Calculated properties

Crystal & Space group & System & Method & Result \\
\hline
monoclinic Al2AsN2P2Sb3 & Cm, no. 8 & - & SG4 & average DOS within approximately ±0.2 eV of the Fermi level 0.108 states/eV per atom \\
Nb3CN2 & P-62m & - & r2SCAN & average DOS within approximately ±0.2 eV of the Fermi level 0.432 states/eV per atom; Drude ħω_p (rms average over x, y and z) 3.503 eV; intraband plasma frequency ω_p (E ∥ ab) 3.526 eV; ħω_p,c 3.458 eV; orientation-averaged ρλ product 14.91 10⁻¹⁶ Ω m²; ρ_0λ within the basal plane 14.75 10⁻¹⁶ Ω m² \\
orthorhombic CN3NbW3 & Pmm2, no. 25 & - & HSE06 & average DOS within approximately ±0.2 eV of the Fermi level 0.331 states/eV per atom \\
tetragonal AsBaRu & P4/nmm, no. 129 & keeping the BaRuP lattice & HSE06 & average DOS within approximately ±0.2 eV of the Fermi level 0.499 states/eV per atom \\
CdI2-type PdTe2 & - & uniaxial strain ∥ [0001]: -2.25% & r2SCAN & average DOS within approximately ±0.2 eV of the Fermi level 0.469 states/eV per atom; mean Fermi speed 6.593 10⁵ m/s; E_strained − E_unstrained 1.750 meV atom⁻¹; σ_uniaxial (tensile > 0) -0.998 GPa \\
tetragonal As2Si2TaV & P4mm, no. 99 & - & optB88-vdW & average DOS within approximately ±0.2 eV of the Fermi level 0.279 states/eV per atom \\
tetragonal AlCoTi & I4mm, no. 107 & - & PBEsol & average DOS within approximately ±0.2 eV of the Fermi level 0.935 states/eV per atom; mean Fermi speed 2.283 10⁵ m/s; Hill shear modulus 75.19 GPa; VRH Young's modulus 194.2 GPa; elastic stiffness coefficient c11 259.8 GPa; elastic stiffness coefficient c12 87.12 GPa \\
La4O & Pm-3m & -1.6% biaxial strain in the (110) plane & r2SCAN & average DOS within approximately ±0.2 eV of the Fermi level 1.049 states/eV per atom; E_strained − E_unstrained 4.863 meV atom⁻¹; avg. in-plane stress (+ = tension) -1.680 GPa \\
cubic CuMgTiZn & F-43m, no. 216 & (110)-plane biaxial strain: +3%, cell clamped out of plane & AM05 & average DOS within approximately ±0.2 eV of the Fermi level 0.564 states/eV per atom; mean Fermi speed 3.964 10⁵ m/s; E_strained − E_unstrained 18.70 meV atom⁻¹; avg. in-plane stress (+ = tension) 6.369 GPa \\
Ba2Al4Si3Ge & P-4m2 & - & AM05 & average DOS within approximately ±0.2 eV of the Fermi level 0.357 states/eV per atom \\
trigonal BaSi2 & - & -1.5% (10-10) biaxial strain & SOGGA & average DOS within approximately ±0.2 eV of the Fermi level 0.401 states/eV per atom; mean Fermi speed 5.838 10⁵ m/s; E_strained − E_unstrained 4.318 meV atom⁻¹; avg. in-plane stress (+ = tension) -1.842 GPa \\
tetragonal GeMo3PtSi3 & P4mm, no. 99 & keeping the Ru3PtGeSi3 lattice & r2SCAN+SOC & average DOS within approximately ±0.2 eV of the Fermi level 0.670 states/eV per atom \\
Au4Cu & I4/mmm & - & r2SCAN & average DOS within approximately ±0.2 eV of the Fermi level 0.282 states/eV per atom; Drude ħω_p (rms average over x, y and z) 8.831 eV; intraband plasma frequency ω_p (E ∥ ab) 8.986 eV; ħω_p,c 8.511 eV; orientation-averaged ρλ product 8.412 10⁻¹⁶ Ω m²; ρ_0λ within the basal plane 8.077 10⁻¹⁶ Ω m² \\
tetragonal AgF5Rb2 & P4/mmm, no. 123 & - & r2SCAN & average DOS within approximately ±0.2 eV of the Fermi level 0.656 states/eV per atom \\
tetragonal AgGaY2 & P4/mmm, no. 123 & - & PBEsol+SOC & average DOS within approximately ±0.2 eV of the Fermi level 0.708 states/eV per atom; mean Fermi speed 3.498 10⁵ m/s \\
rhombohedral AsZr & R3m, no. 160 & - & PBEsol & average DOS within approximately ±0.2 eV of the Fermi level 0.261 states/eV per atom; mean Fermi speed 3.375 10⁵ m/s; Drude ħω_p (rms average over x, y and z) 1.818 eV; intraband plasma frequency ω_p (E ∥ ab) 1.944 eV; ħω_p,c 1.537 eV; orientation-averaged ρλ product 50.15 10⁻¹⁶ Ω m² \\